Computed values

Compound, Space group, System, Functional, Ionization energy [eV]
monoclinic SnPtS2Se2, P2/m, "two-dimensional crystal, number of layers: 2", HSE06@PBE, 6.11
monoclinic Al2InGa3Sb6(0 1 0) slab, Cm, 13.1-Å-thick slab, r²SCAN, 4.83
anticotunnite Na2S(0 0 1) slab, -, 4.2-Å-thick slab, GGA-PBEsol, 3.08
AgPS3, C2/m, "(010) surface, 13.5 Å film", LAK, 5.67